Simulation summary

Sr2ZnGa3Al4 (P-4m2), on the lattice of La2ZnGa3Al4 by DFT-r2SCAN → electron-phonon resistivity at 300 K 25 micro-ohm cm
Al$_{2}$Pt$_{2}$Ir (P$\bar{3}$m1), under an applied pressure of 10 GPa by DFT-HSE06 (remark: without LO-TO splitting) → highest Γ-point phonon frequency 390 cm⁻¹
copper(I) dicyanamide (Cmcm) by DFT (LDA) (remark: doubtful: it relaxed to a cell whose proportions differ from the given one's by over 8%) → calculated band gap 1.7 eV
LaInS3 (Pnma) by DFT-r2SCAN → mass density 4.922 g/cc, avg. NN distance r$_{NN}$ 2.648 Å, lattice parameter a 7.353 Å, unit-cell parameter b 9.641 Å, c-axis length 6.661 Å, average distance between La and its 6 nearest neighbours 2.959 Å [measured: LaInS3 (orthorhombic, Pbam): density = 4.71 g/cm³ (X-ray density)]
SnPb$_{3}$MgTe$_{5}$ (R3m) by DFT-PBEsol → formation energy -0.4 eV/atom
Zn$_{4}$Cd$_{3}$Te$_{7}$ (R3m) by AK13 → hole effective mass m$_{h}$* harmonically averaged over directions 0.403 m_e
NiInF$_{6}$ (R$\bar{3}$), [0001] axis strained uniaxially by +1.5% by DFT-r2SCAN → net magnetization 0.4 Bohr magnetons per atom
GaTaSeCl$_{4}$ (C2), [100] axis strained uniaxially by -2% by r²SCAN+rVV10 (remark: without LO-TO splitting) → highest Γ-point phonon frequency 363 cm⁻¹